Simulation summary

1. HfZrO4 (HZO) in P-1, germanium substitutional on hafnium, an ordered alloy: r²SCAN nearest-neighbor Ge-O distance (charge state +2) 1.84 Å, magnitude of the Ge displacement from its lattice site for defect charge +2 0.25 Å, nearest-neighbor Ge-O distance (charge state +1) 1.86 Å, magnitude of the Ge displacement from its lattice site for defect charge +1 0.24 Å, nearest-neighbor Ge-O distance (charge state 0) 1.87 Å, magnitude of the Ge displacement from its lattice site for defect charge 0 0.23 Å